Q: What does PET-MAD-S 1.6 (machine-learned potential) give for BrS4Sb2Sc (C2/m, monoclinic) (remark: without LO-TO splitting)?
A: The top zone-centre optical mode is 302 cm⁻¹.

Task: estimate the HISS result for In2PbRb2Sn (P4mm, tetragonal) (remark: without LO-TO splitting).
Answer: top zone-centre optical mode 144 cm⁻¹

Task: estimate the r²SCAN result for anti-ThCr2Si2-type BiGd2O2 (remark: without LO-TO splitting).
Answer: top zone-centre optical mode 508 cm⁻¹

Task: estimate the r²SCAN result for As2EuMn2 (P-3m1, trigonal) (remark: not the ground state; doubtful; without LO-TO splitting).
Answer: top zone-centre optical mode 208 cm⁻¹

Task: estimate the GGA-PBEsol result for In2AlAsSb2 (P3m1) (remark: without LO-TO splitting).
Answer: top zone-centre optical mode 335 cm⁻¹

Task: estimate the GGA-PBEsol result for Ga2MgO6Ti (R3, rhombohedral) (on the lattice of MgAl2TiO6) (remark: without LO-TO splitting).
Answer: top zone-centre optical mode 745 cm⁻¹

Q: What does r²SCAN give for Cd2MgS2Se (I-4m2, tetragonal) (remark: without LO-TO splitting)?
A: The top zone-centre optical mode is 337 cm⁻¹.

Q: What does HSE12s give for Cr3N (P6322, hexagonal) (remark: without LO-TO splitting)?
A: The top zone-centre optical mode is 649 cm⁻¹.

Q: What does r²SCAN give for LaMoN3 (Pmc21, orthorhombic) (+1.6% uniaxial strain along [010], other dimensions held) (remark: without LO-TO splitting)?
A: The top zone-centre optical mode is 923 cm⁻¹.

Q: What does r²SCAN give for CaCrMnP2 (I-4m2, tetragonal) (-1.5% biaxial strain in the (100) plane) (remark: doubtful; without LO-TO splitting)?
A: The top zone-centre optical mode is 392 cm⁻¹.

Q: What does r²SCAN give for RbAlPH (P63mc) (+1.5% biaxial strain in the (0001) plane) (remark: without LO-TO splitting)?
A: The top zone-centre optical mode is 1705 cm⁻¹.

Q: What does r²SCAN give for Cu2NiPt (P4/mmm, tetragonal) (on the lattice of Cu2NiCo) (remark: without LO-TO splitting)?
A: The top zone-centre optical mode is 298 cm⁻¹.

Task: estimate the HSE06+D3(BJ) result for CSe2W2 (R-3m, rhombohedral) (remark: without LO-TO splitting).
Answer: top zone-centre optical mode 701 cm⁻¹

Q: What does GGA-PBEsol give for AsCu3SSe3 (R3m, rhombohedral) (at 2 GPa) (remark: without LO-TO splitting)?
A: The top zone-centre optical mode is 324 cm⁻¹.

Task: estimate the SG4 result for NbPt (Pmma, orthorhombic) (remark: without LO-TO splitting).
Answer: top zone-centre optical mode 217 cm⁻¹

Q: What does HSE give for Cd5S4Se (R3m) (remark: without LO-TO splitting)?
A: The top zone-centre optical mode is 294 cm⁻¹.